Calculated properties

When C₁₃H₁₆N₂O₄ (space group P1̄) is calculated with r2SCAN+rVV10, the 2p orbital population per C atom (occupied states) is 2.7, the VBM-referenced center of mass of the occupied C 2p partial DOS is -5.48 eV, the 1s orbital population per H atom (occupied states) is 0.7, the VBM-referenced center of mass of the occupied H 1s partial DOS is -5.79 eV, the 2p orbital population per O atom (occupied states) is 4.4 and the VBM-referenced center of mass of the occupied O 2p partial DOS is -4.38 eV. We ran r²SCAN on B₆EuO₁₂Ra₂ (space group R3̄) and found that its 2p orbital population per O atom (occupied states) is 4.4 and its occupied O 2p band center relative to the Fermi level is -7.30 eV. We ran r²SCAN on Y3BiO7 (space group P-1) and found that its 4d orbital population per Y atom (occupied states) is 1.1, its VBM-referenced center of mass of the occupied Y 4d partial DOS is -2.19 eV, its 6s orbital population per Bi atom (occupied states) is 1.0, its VBM-referenced center of mass of the occupied Bi 6s partial DOS is -8.70 eV, its 6p orbital population per Bi atom (occupied states) is 1.1 and its VBM-referenced center of mass of the occupied Bi 6p partial DOS is -4.05 eV. We ran r²SCAN on CsCl-type InYb and found that its 5p orbital population per In atom (occupied states) is 2.0 and its occupied In 5p band center relative to the Fermi level is -1.91 eV. When GaIn₂Pd₅ (space group Pbam) is calculated with r²SCAN, the 4s orbital population per Ga atom (occupied states) is 1.1, the occupied Ga 4s band center relative to the Fermi level is -7.24 eV, the 4p orbital population per Ga atom (occupied states) is 2.1 and the occupied Ga 4p band center relative to the Fermi level is -3.82 eV. We ran r²SCAN on CuTi2(PO4)3 (space group R-3c) and found that its 3d orbital population per Cu atom (occupied states) is 9.8, its VBM-referenced center of mass of the occupied Cu 3d partial DOS is -0.41 eV, its 3d orbital population per Ti atom (occupied states) is 1.9, its VBM-referenced center of mass of the occupied Ti 3d partial DOS is -6.38 eV, its 3p orbital population per P atom (occupied states) is 1.0 and its VBM-referenced center of mass of the occupied P 3p partial DOS is -7.76 eV. We ran r²SCAN on Nb₅Sb₂Zn (space group I4/mcm) and found that its 4d orbital population per Nb atom (occupied states) is 4.5, its occupied Nb 4d band center relative to the Fermi level is -2.13 eV, its 3d orbital population per Zn atom (occupied states) is 9.9, its occupied Zn 3d band center relative to the Fermi level is -7.11 eV, its 5s orbital population per Sb atom (occupied states) is 1.4 and its occupied Sb 5s band center relative to the Fermi level is -10.77 eV. We ran r2SCAN+rVV10 on CsMg₂NaSb₂ (space group P4mm) and found that its 5p orbital population per Cs atom (occupied states) is 6.0, its VBM-referenced center of mass of the occupied Cs 5p partial DOS is -9.26 eV, its 5s orbital population per Sb atom (occupied states) is 1.8, its VBM-referenced center of mass of the occupied Sb 5s partial DOS is -8.42 eV, its 5p orbital population per Sb atom (occupied states) is 4.8 and its VBM-referenced center of mass of the occupied Sb 5p partial DOS is -1.49 eV. We ran r²SCAN on Dy2Zn17 (space group R-3m) and found that its 5d orbital population per Dy atom (occupied states) is 3.2, its occupied Dy 5d band center relative to the Fermi level is -2.18 eV, its 3d orbital population per Zn atom (occupied states) is 10 and its occupied Zn 3d band center relative to the Fermi level is -7.80 eV. We ran r²SCAN on Al₃AuNi₂Zr₃ (space group P6̄2m) and found that its 3p orbital population per Al atom (occupied states) is 2.5 and its occupied Al 3p band center relative to the Fermi level is -3.06 eV. When Ge₂MoSc₂ (space group P4/mbm) is calculated with r²SCAN, the 4p orbital population per Ge atom (occupied states) is 3.1 and the occupied Ge 4p band center relative to the Fermi level is -2.88 eV. We ran r²SCAN on NbRuSn (space group P6̄2m) and found that its 5p orbital population per Sn atom (occupied states) is 2.7 and its occupied Sn 5p band center relative to the Fermi level is -3.94 eV. When Ba2MgIrO6 (space group Fm-3m) is calculated with r²SCAN, the 5p orbital population per Ba atom (occupied states) is 5.9, the VBM-referenced center of mass of the occupied Ba 5p partial DOS is -10.91 eV, the 5d orbital population per Ir atom (occupied states) is 6.1, the VBM-referenced center of mass of the occupied Ir 5d partial DOS is -5.12 eV, the 2p orbital population per O atom (occupied states) is 5.1 and the VBM-referenced center of mass of the occupied O 2p partial DOS is -2.79 eV. When huntite-type B₄Fe₃O₁₂Sm is calculated with r2SCAN+U, the 5d orbital population per Sm atom (occupied states) is 1.1, the VBM-referenced center of mass of the occupied Sm 5d partial DOS is -3.42 eV, the 3d orbital population per Fe atom (occupied states) is 5.6, the VBM-referenced center of mass of the occupied Fe 3d partial DOS is -5.87 eV, the 2p orbital population per B atom (occupied states) is 1.0 and the VBM-referenced center of mass of the occupied B 2p partial DOS is -4.81 eV. When BaPt₂Sn₂ (space group P4/nmm) is calculated with r²SCAN, the 5p orbital population per Ba atom (occupied states) is 6.0, the occupied Ba 5p band center relative to the Fermi level is -13.40 eV, the 5d orbital population per Pt atom (occupied states) is 9.2, the occupied Pt 5d band center relative to the Fermi level is -3.24 eV, the 5s orbital population per Sn atom (occupied states) is 1.5 and the occupied Sn 5s band center relative to the Fermi level is -7.54 eV. We ran r²SCAN on Ca₃Rh₂Zn₄ (space group C2/m) and found that its 4d orbital population per Rh atom (occupied states) is 9.0, its occupied Rh 4d band center relative to the Fermi level is -1.96 eV, its 3d orbital population per Zn atom (occupied states) is 10 and its occupied Zn 3d band center relative to the Fermi level is -7.26 eV.